WRu4Al3 (I4/mmm), neutral Al-on-W antisite, 32-atom cell
functional: r²SCAN
DOS near E_F (about ±0.4 eV): 0.457 states/eV per atom

ordered Fe₃Ga₀.₅Al₀.₅ (P4/mmm), Pb atom occupying an Al lattice site (Pb_Al), 1 in 4
functional: BLYP
DOS near E_F (about ±0.4 eV): 0.593 states/eV per atom
spin polarisation of the electronic states near the Fermi level: -46.06 %
total spin moment m_s of the cell: 55.5 μB
largest atomic spin magnetic moment: 2.345 μB

Sc₈C₃Se₃O (R3̄m), N atom occupying a C lattice site (N_C), 1 in 6
functional: r²SCAN
DOS near E_F (about ±0.4 eV): 0.373 states/eV per atom

Ti₃C₂O (C2/m)
functional: r²SCAN+D3(BJ)
DOS near E_F (about ±0.4 eV): 0.324 states/eV per atom

SnGeTe₃ (P3̄1m), neutral Te-on-Sn antisite defect (Te_Sn), 30-atom cell
functional: DFT-LDA
DOS near E_F (about ±0.4 eV): 0.314 states/eV per atom

full-Heusler Fe₂MnSi, In atom occupying a Fe lattice site (In_Fe), 6.25% In
functional: GGA-PBEsol
DOS near E_F (about ±0.4 eV): 0.835 states/eV per atom
spin polarisation of the electronic states near the Fermi level: 74.83 %
total spin moment m_s of the cell: 25.01 μB
largest atomic spin magnetic moment: 2.441 μB

D022 TaPd3 (I4/mmm), Cd substituting for Ta, 1 in 9
functional: SOGGA11
DOS near E_F (about ±0.4 eV): 0.422 states/eV per atom

Co2SiGe (Cm)
functional: r²SCAN
DOS near E_F (about ±0.4 eV): 0.570 states/eV per atom
ΔE_mix vs. C2/m CoGe and C2/m CoSi: 20.93 meV per atom

TlV₅ (Cmmm)
functional: r²SCAN-L
DOS near E_F (about ±0.4 eV): 0.912 states/eV per atom

Ga₄Pd₃IrY₂ (P4̄m2)
functional: r²SCAN
DOS near E_F (about ±0.4 eV): 0.515 states/eV per atom

Mo₃WTaN₅ (P3m1), Ti atom occupying a W lattice site (Ti_W), 1 in 4
functional: r²SCAN
DOS near E_F (about ±0.4 eV): 0.457 states/eV per atom

Zr₅Ge₃ (P6₃/mcm)
functional: GGA-PBEsol
DOS near E_F (about ±0.4 eV): 0.521 states/eV per atom

Au14ZnIn (P4/mmm), Ag substituting for Au (site 2 of 5), 1 in 28
functional: optB88-vdW
DOS near E_F (about ±0.4 eV): 0.312 states/eV per atom

Al₁₆WPd₇ (P4/mmm), far pair
functional: vdW-DF3-opt1
DOS near E_F (about ±0.4 eV): 0.408 states/eV per atom

RhHfP (P31m)
functional: HSE03
DOS near E_F (about ±0.4 eV): 0.356 states/eV per atom

9R-barium ruthenate, S atom occupying an O lattice site (S_O) (site 2 of 2), 1 in 18
functional: HSE03
DOS near E_F (about ±0.4 eV): 0.297 states/eV per atom